DFT results

Co(PF3)4* dissociation to Co(PF3)3* + PF3* on CoSi2(111)-Si by optB88-vdW//rev-vdW-DF2 (remark: this method puts whole depositions too far uphill; the surface itself rearranges) => reaction energy with each species adsorbed separately -1.66 eV
surface decomposition of CH3NH2* to CH2NH2* + H* on the Si termination of TiSi2(111) in the C54 phase by optB88-vdW//rev-vdW-DF2 (remark: not checked against measurements) => reaction energy with each species adsorbed separately 0.25 eV
bare Cu(111) surface, reaction AlEt3 → AlEt2* + Et* (AlEt3 = triethylaluminium), in-plane cell area 0.88 nm² by optB88-vdW//r2SCAN+rVV10 (remark: not checked against measurements) => reaction energy with the products still adsorbed, referenced to the separated reactants -1.02 eV
H-covered Si(001)-2×1, with one C atom just under the site, reaction SiH2(g) + H* → SiH3* (insertion in a surface bond) at a surface Si atom, 2.36 nm² cell by ωB97M-V//r2SCAN+rVV10 with a CCSD(T) cluster correction (remark: not checked against measurements; a structure isn't fully relaxed) => reaction energy relative to the separated reactants -2.70 eV
CHCCHCHCC* dissociation into CCHCHCC* and CH* on Ru(10-11) by optB88-vdW//rev-vdW-DF2 (remark: not checked against measurements) => reaction energy with each species adsorbed separately -0.51 eV
bare Mo(110) surface, reaction [C2H5O]* + Mo(NtBu)2(NMe2)2 → NMe2* + [C2H5O]Mo(NtBu)2(NMe2) (Mo(NtBu)2(NMe2)2 = bis(tert-butylimido)bis(dimethylamido)molybdenum) at a full inhibitor layer of ethanol (bound by EtOH → C2H5O* + ½ H2; 5.9 per nm²), in-plane cell area 1.54 nm² by rev-vdW-DF2//r2SCAN+rVV10 (remark: not checked against measurements) => reaction energy with the products still adsorbed, referenced to the separated reactants 0.53 eV
elementary step HCOOH* + * → HCOO* + H* on Ir(111) by RPBE//rev-vdW-DF2 (remark: not checked against measurements) => reaction energy with each species adsorbed separately -0.43 eV
reaction Ti(N(CH3)2)2(NH2)Cl* → Ti(N(CH3)2)2(NH2)* + Cl* on N/Ti-terminated TiN(100) by RPBE//rev-vdW-DF2 (remark: this method puts whole depositions too far uphill) => reaction energy with each species adsorbed separately 0.68 eV
RhCl* dissociation to Rh* and Cl* on Rh(211) at a preadsorbed O coverage of 7.5 nm⁻², slab cell with a surface area of 1.07 nm² by optB88-vdW//rev-vdW-DF2 (remark: this method puts whole depositions too far uphill; the layer rearranges into a higher form than its reference, and a lower one may exist) => reaction energy with each species adsorbed separately 0.38 eV
bare W(110) surface, reaction C3H9Si* + H2O → C3H10OSi + H* at a full inhibitor layer of chlorotrimethylsilane (bound by SiMe3Cl → SiC3H9* + Cl*; 2.0 per nm²), in-plane cell area 1.48 nm² by r2SCAN+rVV10 (remark: this method missed its lab check on layers' densities and losses) => reaction energy with the products still adsorbed, referenced to the separated reactants -1.40 eV, E(separated products) − E(separated reactants) -0.21 eV, reaction energy for desorption of the gaseous product 1.19 eV
reaction CH3* → CH2* + H* on Al/Ni-terminated NiAl(110) precovered with 5.3 CH3 per nm², slab cell with a surface area of 0.94 nm² by rev-vdW-DF2 (remark: not checked against measurements) => reaction energy with each species adsorbed separately 0.27 eV
amorphous Al2O3 with 7.2 OH per nm², reaction [C5H5N]* + Mo(CO)6 → [C5H5N]Mo(CO)5* + CO at a full inhibitor layer of pyridine (bound by pyridine → pyridine*; 0.9 per nm²), 1.11 nm² cell by r2SCAN+rVV10 (remark: not checked against measurements; a product has no bond to the surface, and might desorb; one patch of a glass that a learned potential made; other bonds change too; the slab has a lower form) => reaction energy with the products still adsorbed, referenced to the separated reactants 0.52 eV, E(separated products) − E(separated reactants) 0.80 eV
AlN(0001), with NH2 on three in four of the top Al atoms and NH3 on the rest, reaction N-H* + Hf(MeCp)2Me2 → N-Hf(MeCp)Me2* + MeCpH (Hf(MeCp)2Me2 = dimethylbis(methylcyclopentadienyl)hafnium), 1.00 nm² cell by HSE06-D3(BJ)//r2SCAN+rVV10 (remark: not checked against measurements; the polar slab has an unscreened field) => reaction energy with the products still adsorbed, referenced to the separated reactants -0.58 eV, E(separated products) − E(separated reactants) -0.05 eV, reaction energy for desorption of the gaseous product 0.53 eV
step MoBr4* + Si* → MoBr3* + SiBr* on Mo3Si(110) with Si termination by r2SCAN+rVV10//rev-vdW-DF2 (remark: this method puts whole depositions too far uphill) => reaction energy with each species adsorbed separately -0.37 eV
a-SiO2 with a surface OH coverage of 4.1 per nm², reaction [C4H9O3P]H* + HfCl4 → [C4H9O3P]HfCl3* + HCl at a full inhibitor layer of butylphosphonic acid (bound by BuPO3H2 + OH* → PC4H10O3* + H2O; 3.4 per nm²), in-plane cell area 1.45 nm² by rev-vdW-DF2//r2SCAN+rVV10 (remark: not checked against measurements; a chelated product may be lower; one patch of a glass that a learned potential made; the separated products may be too high; the slab has a lower form) => E(separated products) − E(separated reactants) -0.63 eV
w-CoO(0001) with a bridging OH density of 5.7 × 10¹⁴ cm⁻² (Co native oxide model), reaction [C2H3O2]* + Ru(tmm)(CO)3 → [C2H3O2]Ru(tmm)(CO)2* + CO (Ru(tmm)(CO)3 = tricarbonyl(trimethylenemethane)ruthenium) at a full inhibitor layer of acetic acid (bound by AcOH + OH* → C2H3O2* + H2O; 5.7 per nm²), in-plane cell area 1.40 nm² by rev-vdW-DF2//r2SCAN+rVV10 (remark: not checked against measurements; this method nearly closes the oxide's gap) => reaction energy with the products still adsorbed, referenced to the separated reactants 1.42 eV, E(separated products) − E(separated reactants) 1.38 eV
Hf(NH)I2* → HfNI2* + H* on Hf/N-terminated HfN(100) by r2SCAN+rVV10//rev-vdW-DF2 (remark: this method puts whole depositions too far uphill; the program warned about an electronic state) => reaction energy with each species adsorbed separately -0.02 eV
elementary step SiF2I2* + * → SiFI2* + F* on tetragonal MoSi2(112) with Si termination by RPBE//rev-vdW-DF2 (remark: not checked against measurements) => reaction energy with each species adsorbed separately -1.12 eV
Cu2O(100) with 5.6 bridging OH/nm² (model of native copper oxide), reaction RuCpEt(CO)2 → C9H9O2Ru* + H* (by C-H scission; RuCpEt(CO)2 = dicarbonyl(cyclopentadienyl)(ethyl)ruthenium), in-plane cell area 1.43 nm² by optB88-vdW//r2SCAN+rVV10 (remark: not checked against measurements) => reaction energy before product desorption, relative to the separated reactants, with the surface annealed -0.68 eV
Ir(CH2CHCH2)(CO)3 dissociation into Ir(CO)3 and CH2CHCH2 on the Si-terminated (011) surface of IrSi (lattice axes b < a < c) by r2SCAN+rVV10//rev-vdW-DF2 (remark: this method puts whole depositions too far uphill) => reaction energy with each species adsorbed separately -1.21 eV
elementary step SiCl2OH* + * → SiClOH* + Cl* on tetragonal WSi2(112) with Si termination by optB88-vdW//rev-vdW-DF2 (remark: not checked against measurements) => reaction energy with each species adsorbed separately -0.31 eV
FSG (SiOF) with 7 at.% F (modeled as Si36F8O68), reaction Si-F + HBr → Si-Br + HF of one molecule with one Si-F bond, for a single site chosen for its low-energy transition state, bond length 1.59 Å, the Si under attack bound to 1 F and 3 O and the departing F to 1 Si by PBE0-D3(BJ) on r2SCAN+rVV10 geometries (remark: the same calculation in r2SCAN+rVV10 missed its lab check on reaction energies; the glass is a bond-switching model) => E(reacted glass) + E(gas-phase by-product) − E(pristine glass) − E(gas-phase reactant) 0.42 eV
the reaction Si(CH3)2(OC(CH3)(CHC(CH3)(O)))* → acac* + Si(CH3)2* on Co(0001), acac: acetylacetonate by r2SCAN+rVV10//rev-vdW-DF2 (remark: not checked against measurements; its magnetic state may differ from rev-vdW-DF2's) => reaction energy with each species adsorbed separately 0.11 eV
the reaction Al(C2H5)2* + TaF5* → Al(C2H5)2F* + TaF4* on Al-terminated Al3Ta(110) by r2SCAN+rVV10//rev-vdW-DF2 (remark: this method puts whole depositions too far uphill) => reaction energy with each species adsorbed separately -0.82 eV